Computed values

amorphous InGaZnO4, In atom (bonded to 6 O; 2.85 Å from the defect) at interstitial H (charge -1; as a hydroxyl; nearest metals Ga at 2.6 Å, Zn at 2.6 Å, Zn at 2.8 Å, In at 2.9 Å and In at 3.1 Å) / r2SCAN meta-GGA (remark: such values missed their lab check, which had only other elements; a learned potential made the glass; metals trap two of the electrons, and in HSE06 such forms are almost never as stable as charge +1) / ¹¹⁵In C_Q: 164 MHz / η (EFG): 0.55